## protolytic elimination of CH₄ from SiH(CH₃)₂(OCH₃) + CH₃OH to form SiH(CH₃)(OCH₃)₂ in the gas phase
r2SCAN-D4//ωB97X-D3(BJ) results
heat of reaction ΔH at 298 K: -117.6 kJ/mol

## the gas-phase oxidative addition RhCl(CO)2 + Cl2 → RhCl3(CO)2
PW6B95-D3(BJ)//ωB97X-D3(BJ) results
remark: the same calculation in ωB97M-V missed its lab check on transition metals' reaction enthalpies
heat of reaction ΔH at 298 K: -138.1 kJ/mol

## the gas-phase reaction MoH2Cp2 + C6H5OH → MoH2(OC6H5)Cp + CpH, second reactant: a molecular model of a phenolic hydroxyl; surface modeled: an oxidised carbon mask, or a resist
PBE0-D3(BJ)//ωB97X-D3(BJ) results
remark: not checked against measurements
heat of reaction ΔH at 298 K: 152.3 kJ/mol

## homogeneous gas reaction in which Ni(CO)₃ oxidatively adds PH₃ to afford NiH(PH₂)(CO)₃
CCSD(T)//ωB97X-D3(BJ) results
remark: the same calculation in ωB97M-V missed its lab check on transition metals' reaction enthalpies; a large T1 diagnostic; a species has a lower, rearranged form
heat of reaction ΔH at 298 K: 30.5 kJ/mol